First-principles data

At the DFT (r2SCAN) level, RbCrS2O8 (No. 147) (+2.4% shear deformation between [0001] and [1-100]) shows a largest local spin magnetic moment μ_spin of 2.842 μ_B, a strain-induced change in total energy of 0.647 meV per atom and a shear stress of 0.617 GPa.
According to HSE12s, plutonium(III) oxysulfide (No. 164) (uniaxial [0001] strain of +2.4%) has a largest local spin magnetic moment μ_spin of 4.452 μ_B, a strain-induced change in total energy of 4.639 meV per atom and a uniaxial stress (+ tensile, − compressive) of 3.329 GPa.
At the HSE12s level, TaMnSe5 (No. 11) (remark: not the ground state) shows a largest local spin magnetic moment μ_spin of 4.248 μ_B.
At the PBE0 level, MnGeF4 (C2/c) shows a largest local spin magnetic moment μ_spin of 4.430 μ_B.
At the hybrid DFT (HSE06) level, MgMn2Hg2Te5 (No. 44) (with the lattice vectors of MgCd2Hg2Te5) shows a largest local spin magnetic moment μ_spin of 4.533 μ_B.
According to DFT (r2SCAN), MnSb4Se7 (No. 12) (parallel spin configuration) has a largest local spin magnetic moment μ_spin of 4.391 μ_B.
At the PBEsol0 level, RbVBr3 (No. 194) (uniaxial [1-100] strain of +1.5%) shows a largest local spin magnetic moment μ_spin of 2.668 μ_B. In experiments on unstrained RbVBr3 (hexagonal, P63/mmc), the ordered moment is 1.5 μB (for V, extrapolated to 0 K).
According to DFT (LDA), OsTlBr6 (No. 166) has a largest local spin magnetic moment μ_spin of 1.385 μ_B.